Computed values

Compound & Space group & System & Method & Remark & Density of states within about 0.2 eV of the Fermi level [states/eV per atom] \\
\hline
HfCoAl₂ & - & (001) slab, thickness t ≈ 13 Å (ordered-cell indices), Ga substitution at the outermost Al sites & r2SCAN & - & 0.398 \\
PdZn5 & Amm2 & (110) surface, 4.6 Å film & HSE06 & doubtful & 0.288 \\
TaSn₃S₂Se₆ & No. 10 & freestanding sheet, 2-layer-thick film & LDA & - & 0.165 \\
Hf₂RuAl₃(101̄0) surface & No. 194 & 13.6 Å thick film & vdW-DF-cx & - & 0.809 \\